Calculated properties

monoclinic zirconium dioxide (No. 14), Si–Nb defect pair (Si_Zr–Nb_Zr), charge 0, spin 1/2, about C1 symmetry, nucleus: Nb with 7 O at 2.00 to 2.51 Å, part of the defect and with the most spin by r2SCAN on HSE06 geometries (remark: transition-metal guests' couplings missed their lab check; much of the isotropic part may be the PAW potential's error; the PAW potential put a test molecule's isotropic part far off; the orbital term is left out, and may be large; in a test radical the isotropic part was over 25% off the all-electron value) → A_iso(⁹³Nb) -271 MHz